| compound | space group | case | functional | result |
|---|---|---|---|---|
| Ca4Bi2O | No. 139 | CB electrons | HSE06 + spin-orbit coupling | S (900 K, doping 1e+18 cm⁻³) -490 μV K⁻¹; S (900 K, doping 1e+19 cm⁻³) -318 μV K⁻¹; S (900 K, doping 1e+20 cm⁻³) -164 μV K⁻¹ |
| Na4FeO4 | No. 2 | - | r2SCAN+U | NN Fe–O separation 1.79 Å; NN Na–O separation 2.28 Å |